Calculated properties

According to r²SCAN+rVV10, a free-standing (001) slab of polar orthorhombic (Pca21) ZrO2 with 6 cation layers (polar axis c, each 1 by 2 cell of 53 Å² takes up 2 OH⁻ on the positive face and as many H⁺ on the negative, and has 1 O vacancy plus mid-film doping with 2 Y for Zr) (remark: not checked against measurements; the doped film is only metastable) has an average effective coordination number of Y of 5.8, an average Y–ligand distance in the first coordination shell of 2.248 Å, a mean Y Bader charge of 2.23 e, an Y–Y nearest-neighbour separation of 3.44 Å, a d_min(Y–V_O) of 1.96 Å and an average change in the vectors between bonded atoms far from any dopant of 0.14 Å. According to r²SCAN+rVV10, the 6-cation-layer unsupported (101) slab of anatase TiO2 (space group I41/amd) (2×1 cell, bare, 1 Y_Ti + 1 H_i per 39 Å² cell, dopants in the second cation layer) (remark: not checked against measurements) has an average effective coordination number of Y of 5.8, an average Y–ligand distance in the first coordination shell of 2.171 Å, a mean Y Bader charge of 2.25 e, a shortest Y–H distance of 2.73 Å and an average change in the vectors between bonded atoms far from any dopant of 0.01 Å.